Computed values

With r2SCAN+rVV10, we obtain for the (0001) surface of geikielite (MgTiO3) in R-3 (4.6 Å film) a CBM depth below vacuum of 1.26 eV. With PBE0@PBE, we obtain for the (11-20) surface of InAlN2 in P3m1 (6.6 Å film) a CBM depth below vacuum of 3.62 eV. With PBEsol, we obtain for the (010) surface of GaAlN2 in Pmc21 (11.0 Å film) a CBM depth below vacuum of 3.69 eV. With LDA, we obtain for a sheet of Ga8Se7S in Cm (2 layers) (remark: doubtful) a CBM depth below vacuum of 4.32 eV.